Computed values

When the reaction HfCl4 → HfCl3* + Cl* at a full inhibitor layer of aniline (bound by aniline → C6H6N* + H*; 1.4 per nm²), less one molecule per cell, on dried amorphous SiO2, with strained, exposed Si and 1.4 free OH per nm² (1.45 nm² cell) is calculated with r²SCAN+rVV10 (remark: not checked against measurements; one patch of a glass that a learned potential made; the slab has a lower form), the TS energy relative to separated reactants is -0.88 eV, the barrier height measured from the adsorbed state is 0.57 eV, the ETS(inhibited) − ETS(uninhibited), each at its best site is 0.10 eV and the final-state energy with products adsorbed, relative to reactants at infinite separation is -3.30 eV.
When the reaction [C6H17N2Si]* + Mo(NMe2)4 → NMe2* + [C6H17N2Si]Mo(NMe2)3* (Mo(NMe2)4 = tetrakis(dimethylamido)molybdenum) at a full inhibitor layer of bis(dimethylamino)dimethylsilane (bound by SiMe2(NMe2)2 → SiC6H17N2* + ½ H2; 2.0 per nm²) on clean (110) surface of molybdenum (1.54 nm² of surface per supercell) is calculated with optB88-vdW//r²SCAN+rVV10 (remark: not checked against measurements; a structure isn't fully relaxed; from a constrained structure, not a true saddle), the TS energy relative to separated reactants is 2.98 eV.
When the reaction N-H* + MoO2Cl2 → N-MoO2Cl* + HCl at a full inhibitor layer of 1,2-ethanedithiol (bound by ethanedithiol + NH2* → C2H5S2* + NH3; 3.4 per nm²), less one molecule per cell, on NH₂/NH-terminated amorphous Si₃N₄ (4.3 NH₂/nm², 4.3 NH/nm²) (1.16 nm² of surface per supercell) is calculated with rev-vdW-DF2//r²SCAN+rVV10 (remark: not checked against measurements; an unconfirmed saddle; its edge-sharing tetrahedra may be unusually reactive; one patch of a glass that a learned potential made; the reference layer relaxed to a lower form; the slab has a lower form), the TS energy relative to separated reactants is 0.30 eV and the barrier height measured from the adsorbed state is 0.98 eV.
We ran r²SCAN+rVV10 on the reaction Ru(tmm)(CO)3 → Ru(tmm)(CO)2* + CO* (Ru(tmm)(CO)3 = tricarbonyl(trimethylenemethane)ruthenium) at a full inhibitor layer of 1,3-dimethylimidazol-2-ylidene (bound by IMe → C5H7N2* + ½ H2; 3.4 per nm²) on clean (111) surface of copper (1.48 nm² of surface per supercell) (remark: not checked against measurements; an unconfirmed saddle) and found that its TS energy relative to separated reactants is 1.29 eV, its barrier height measured from the adsorbed state is 1.77 eV and its ETS(inhibited) − ETS(uninhibited), each at its best site is 2.05 eV.
We ran rev-vdW-DF2 on r²SCAN+rVV10 geometries on the reaction Si-CH3 + H2 → Si-H + CH4 of one molecule with one Si-CH3 bond in a-SiC:H (42 at.% H, Si₄₀C₄₄H₆₀) (at one 1.89 Å bond picked for a low transition state, with the attacked Si bonded to 3 C and 1 Si, and the leaving C to 3 H and 1 Si at angles of 107°, 107° and 119° to the bond) (remark: barely checked against measurements; the glass is a bond-switching model; other bonds change too; probably about 0.2 eV too low, to judge by coupled cluster on molecules) and found that its saddle-point energy (isolated molecule + pristine glass taken as zero) is 2.58 eV and its activation energy relative to the molecule's lowest-energy state next to the bond is 2.22 eV.
We ran r²SCAN+rVV10 on the reaction O-H* + AlMe3 → O-AlMe2* + CH4 (AlMe3 = trimethylaluminium) at a full inhibitor layer of aniline (bound by aniline + OH* → C6H6N* + H2O; 4.5 per nm²), less one molecule per cell, on amorphous Al₂O₃ with 7.2 OH/nm² (1.11 nm² of surface per supercell) (remark: not checked against measurements; one patch of a glass that a learned potential made; the slab has a lower form) and found that its TS energy relative to separated reactants is -0.01 eV, its barrier height measured from the adsorbed state is 1.00 eV, its ETS(inhibited) − ETS(uninhibited), each at its best site is 1.52 eV, its final-state energy with products adsorbed, relative to reactants at infinite separation is -1.95 eV and its overall reaction energy, separated reactants to separated products is -2.10 eV.
When the reaction Si-CH3 + HF → Si-F + CH4 of one molecule with one Si-CH3 bond in carbon-doped oxide (SiCOH) with two CH3 for every three Si (amorphous Si₂₇C₁₈O₄₅H₅₄ model) (a single typical 1.83 Å bond between the attacked Si (bound to 3 O, 1 C) and the leaving C (bound to 3 H, 1 Si, angles to the bond 108°, 111°, 113°)) is calculated with rev-vdW-DF2 on r²SCAN+rVV10 geometries (remark: barely checked against measurements; the glass is a bond-switching model; probably about 0.2 eV too low, to judge by coupled cluster on molecules), the saddle-point energy (isolated molecule + pristine glass taken as zero) is 1.47 eV and the activation energy relative to the molecule's lowest-energy state next to the bond is 1.81 eV.
When the reaction Ru(cymene)(chd) → C16H21Ru* + H* (by C-H scission; Ru(cymene)(chd) = (1,3-cyclohexadiene)(p-cymene)ruthenium) at a full inhibitor layer of butanethiol (bound by BuSH → C4H9S* + ½ H2; 5.7 per nm²) on clean (0001) surface of ruthenium (1.57 nm² of surface per supercell) is calculated with optB88-vdW//r²SCAN+rVV10 (remark: not checked against measurements; from a constrained structure, not a true saddle), the TS energy relative to separated reactants is 6.25 eV, the barrier height measured from the adsorbed state is 7.14 eV and the ETS(inhibited) − ETS(uninhibited), each at its best site is 7.99 eV.
We ran RPBE//r²SCAN+rVV10 on the reaction Mo(cht)(CO)3 → C10H7MoO3* + H* (by C-H scission, on the surface's metal atoms; Mo(cht)(CO)3 = tricarbonyl(cycloheptatriene)molybdenum) on bare TiN(100) surface (1.16 nm² of surface per supercell) (remark: r2SCAN+rVV10 missed its lab check on barriers) and found that its TS energy relative to separated reactants is 1.69 eV.
When the reaction Hf(NMe2)4 → C8H23HfN4* + H* (by C-H scission; Hf(NMe2)4 = tetrakis(dimethylamido)hafnium) at a full inhibitor layer of 1,3-dimethylimidazol-2-ylidene (bound by IMe → C5H7N2* + ½ H2; 3.4 per nm²), less one molecule per cell, on clean (110) surface of tungsten (1.48 nm² of surface per supercell) is calculated with r²SCAN+rVV10 (remark: not checked against measurements), the TS energy relative to separated reactants is -0.35 eV, the barrier height measured from the adsorbed state is 0.68 eV, the ETS(inhibited) − ETS(uninhibited), each at its best site is 3.27 eV and the final-state energy with products adsorbed, relative to reactants at infinite separation is -1.42 eV.
When the reaction [C6H13S]* + HfCp(NMe2)3 → NMe2* + [C6H13S]Hf(C5H5)(NMe2)2 (HfCp(NMe2)3 = (cyclopentadienyl)tris(dimethylamido)hafnium) at a full inhibitor layer of hexanethiol (bound by HexSH + OH* → C6H13S* + H2O; 4.2 per nm²) on amorphous HfO2 with 6.7 OH per nm² (1.19 nm² cell) is calculated with r²SCAN+rVV10 (remark: not checked against measurements; a higher saddle may lie on the way; from a constrained structure, not a true saddle; one patch of a glass that a learned potential made), the TS energy relative to separated reactants is 2.13 eV and the barrier height measured from the adsorbed state is 2.83 eV.
When the reaction [C4H9O3P]H* + MoCl5 → [C4H9O3P]MoCl4* + HCl at a full inhibitor layer of butylphosphonic acid (bound by BuPO3H2 + OH* → PC4H10O3* + H2O; 3.4 per nm²), less one molecule per cell, on amorphous TiO₂ with 4.1 OH/nm² (1.46 nm² of surface per supercell) is calculated with optB88-vdW//r²SCAN+rVV10 (remark: not checked against measurements; from a constrained structure, not a true saddle; one patch of a glass that a learned potential made; the products lie above the transition state; the reference layer relaxed to a lower form), the TS energy relative to separated reactants is -0.73 eV.
When the reaction Si-F + HF → Si-F + HF of one molecule with one Si-F bond in FSG (SiOF) with 7 at.% F (modeled as Si₃₆F₈O₆₈) (site-averaged over 3 representative bonds) is calculated with PBE0-D3(BJ) on r²SCAN+rVV10 geometries (remark: barely checked against measurements; the glass is a bond-switching model; probably about 0.2 eV too low, to judge by coupled cluster on molecules), the saddle-point energy (isolated molecule + pristine glass taken as zero) is 1.30 eV and the activation energy relative to the molecule's lowest-energy state next to the bond is 1.64 eV.
When the reaction Si-O + HCl → Si-Cl + H-O of one molecule with one Si-O bond in Si₃₂P₄O₇₄ model of phosphosilicate glass with one phosphorus atom per eight silicon atoms (a single 1.63 Å bond, picked for its low product energy, between the attacked Si (bound to 4 O) and the leaving O (bound to 2 Si, bond angle 137°)) is calculated with r²SCAN+rVV10 (remark: barely checked against measurements; the glass is a bond-switching model; probably about 0.2 eV too low, to judge by coupled cluster on molecules), the saddle-point energy (isolated molecule + pristine glass taken as zero) is 2.19 eV.
When the reaction O-H* + MoO2Br2 → O-MoO2Br* + HBr on Cu native-oxide surrogate, Cu₂O(100) with 5.6 bridging OH per square nanometer (1.43 nm² of surface per supercell) is calculated with optB88-vdW//r²SCAN+rVV10 (remark: r2SCAN+rVV10 missed its lab check on barriers; the path was followed in a higher electronic state), the TS energy relative to separated reactants is -0.44 eV.